DFT results

* monoclinic hafnium oxide, fluorine in an interstitial position, net spin 2 μB at charge +1 and 1 μB at charge 0, in a metastable form at charge +1: HISS (remark: the same atoms are lower as another defect; such values missed their lab check) ħΩ (charge +1, +1/0 configuration coordinate) 26 meV, ΔE_rel at q = 0, initial geometry q = +1 1.43 eV, S (q = 0, from the q = +1 geometry) 45, ħΩ (charge 0, +1/0 configuration coordinate) 28 meV, PL band width W(0 K) for electron capture by the +1 state 0.54 eV